Calculated properties

Ag24OS7Br8 in P-1, (101) surface / r²SCAN (remark: perhaps lowered by a distortion) / surface energy σ: 0.17 J m⁻²
Pd2ZnSi in P21, (212) surface / r²SCAN / surface energy σ: 1.32 J m⁻²
alpha-Al2O3 in R-3c, (10-17) surface / r²SCAN / surface energy σ: 2.20 J m⁻²; vs measured: Al2O3 (R-3c): mean surface energy = 1 J/m² (from equilibrium with liquid nickel, sessile drop)
Zr3ZnO(150) slab in Cmcm / r²SCAN / surface energy σ: 1.77 J m⁻²
LiBiTeSe(0001) slab in R3m / r2SCAN+rVV10 / surface energy σ: 0.35 J m⁻²
PbCu2O2(11-1) slab in C2/c / r²SCAN / surface energy σ: 0.51 J m⁻²
Pt14CuGe(100) slab in P2/m / r²SCAN / surface energy σ: 1.53 J m⁻²
TaWTcC2N in Amm2, (001) surface / r²SCAN / surface energy σ: 2.37 J m⁻²
(CO2)(SO2F2) in P4_2cm, (102)-oriented surface / r2SCAN+rVV10 / surface energy σ: 0.10 J m⁻²
MgScInS4(211) slab in P-4m2 / r2SCAN+rVV10 (remark: may be polar) / surface energy σ: 0.86 J m⁻²
Sr2Pb2TeSe3(100) slab in I4/mmm / r2SCAN+rVV10 / surface energy σ: 0.40 J m⁻²
alpha-Ta2C in P-3m1, (01-13) surface / r²SCAN / surface energy σ: 3.27 J m⁻²
Na22Ge4S9(001) slab in P1 / r²SCAN / surface energy σ: 0.15 J m⁻²
SrCa3P2I2(0001) slab in R-3m / r²SCAN (remark: may be polar) / surface energy σ: 0.87 J m⁻²
Cu3TaTe4 in Fmm2, (001) surface / r2SCAN+rVV10 (remark: may be polar) / surface energy σ: 0.41 J m⁻²
ScW3B4(211) slab in Amm2 / r²SCAN / surface energy σ: 2.70 J m⁻²